{"compound": "Fe3Pt2", "space_group": "P4/mmm", "method": "r²SCAN", "imaginary dielectric function ε_2 (interband only) at 0.5 eV": 31, "imaginary dielectric function ε_2 (interband only) at 0.75 eV": 33, "imaginary dielectric function ε_2 (interband only) at 1 eV": 21, "imaginary dielectric function ε_2 (interband only) at 1.25 eV": 21, "imaginary dielectric function ε_2 (interband only) at 1.5 eV": 23, "imaginary dielectric function ε_2 (interband only) at 2 eV": 27}
{"compound": "Pt2RhGa", "space_group": "P4/mmm", "method": "r²SCAN", "imaginary dielectric function ε_2 (interband only) at 3 eV": 17, "imaginary dielectric function ε_2 (interband only) at 5 eV": 6.7}